Simulation summary

| Compound | Symmetry | Method | Result |
|---|---|---|---|
| Ag3CrF6 | R-3c | r2SCAN+U | one-dimensional r.m.s. amplitude of vibration of silver atoms at 298 K 0.179 angstrom; one-dimensional r.m.s. amplitude of vibration of chromium atoms at 298 K 0.146 angstrom; one-dimensional r.m.s. amplitude of vibration of fluorine atoms at 298 K 0.195 angstrom |
| AlCrMoO6 | P4_2nm, tetragonal | r2SCAN+U and HSE06 | highest polar longitudinal optical phonon frequency 835 cm⁻¹ |